Simulation summary

gas-phase dissociative electron attachment e⁻ + RuCp(SiH3)(CO) → RuCp(CO)⁻ + SiH3 by B2GP-PLYP-D3(BJ)//ωB97X-D3(BJ) (remark: not checked against measurements) -> thermochemical threshold at 0 K 2.44 eV
dissociative electron attachment to gas-phase CI2 yielding CI⁻ + I by B2GP-PLYP-D3(BJ)//ωB97X-D3(BJ) (remark: not checked against measurements) -> thermochemical threshold at 0 K 0.37 eV
gas-phase DEA reaction e⁻ + RuH → Ru⁻ + H by r2SCAN-D4//ωB97X-D3(BJ) (remark: not checked against measurements; an atom's spin-orbit lowering may be too small) -> thermochemical threshold at 0 K 1.86 eV
process IrHF3(g) + e⁻ → IrHF2(g) + F⁺(g) + 2e⁻ by B2GP-PLYP-D3(BJ)//ωB97X-D3(BJ) (remark: not checked against measurements) -> thermochemical threshold at 0 K 20.14 eV
dissociative electron ionisation of isolated SnH2(PH3) (products: SnH2, PH3⁺, 2 e⁻) by ωB97M-V//ωB97X-D3(BJ) (remark: not checked against measurements) -> thermochemical threshold at 0 K 10.40 eV
the gas-phase dissociative electron attachment e⁻ + Te(NMe2)2 → Te(NMe2) + NMe2⁻ by r2SCAN-D4//ωB97X-D3(BJ) (remark: not checked against measurements) -> thermochemical threshold at 0 K 1.07 eV
gas-phase electron–C2F5I collision process yielding the C2F5⁺ fragment ion, a neutral I atom and 2 free electrons, parent molecule: pentafluoroiodoethane by ωB97M-V//ωB97X-D3(BJ) -> thermochemical threshold at 0 K 11.33 eV
gas-phase dissociative electron attachment e⁻ + GaMe2(NC4H8) → GaMe(NC4H8)⁻ + CH3, ligand: pyrrolidino by PBE0-D3(BJ)//ωB97X-D3(BJ) (remark: not checked against measurements) -> thermochemical threshold at 0 K 1.98 eV
gas-phase dissociative ionization e⁻ + HfCp(OH)3 → HfCp(OH)2⁺ + OH + 2 e⁻ by ωB97M-V//ωB97X-D3(BJ) (remark: not checked against measurements) -> thermochemical threshold at 0 K 11.19 eV
the gas-phase dissociative electron attachment e⁻ + MoCl4(OEt) → MoCl3(OEt) + Cl⁻ by PBE0-D3(BJ)//ωB97X-D3(BJ) (remark: not checked against measurements) -> thermochemical threshold at 0 K -1.12 eV
gas-phase ion-pair formation e⁻ + GaMe2(SH) → GaMe2⁺ + SH⁻ + e⁻ by B2GP-PLYP-D3(BJ)//ωB97X-D3(BJ) (remark: not checked against measurements) -> thermochemical threshold at 0 K 7.51 eV
reaction Fe(PF3)(g) + e⁻ → Fe⁺(g) + PF3(g) + 2e⁻ by CCSD(T)//ωB97X-D3(BJ) (remark: not checked against measurements; a ground state's spin is unsure) -> thermochemical threshold at 0 K 7.72 eV
gas-phase ion-pair formation e⁻ + InMe2Et → InMe2⁺ + C2H5⁻ + e⁻ by B2GP-PLYP-D3(BJ)//ωB97X-D3(BJ) (remark: not checked against measurements) -> thermochemical threshold at 0 K 8.54 eV
the gas-phase dissociative electron attachment e⁻ + GeCl4 → GeCl3 + Cl⁻ by r2SCAN-D4//ωB97X-D3(BJ) (remark: not checked against measurements) -> thermochemical threshold at 0 K 0.11 eV
the gas-phase dissociative ionization e⁻ + IrClBr2 → IrBr2 + Cl⁺ + 2 e⁻ by ωB97M-V//ωB97X-D3(BJ) (remark: not checked against measurements) -> thermochemical threshold at 0 K 15.40 eV
the gas-phase dissociative electron attachment e⁻ + CoCl2(PH3) → CoCl(PH3)⁻ + Cl by ωB97M-V//ωB97X-D3(BJ) (remark: not checked against measurements) -> thermochemical threshold at 0 K 2.77 eV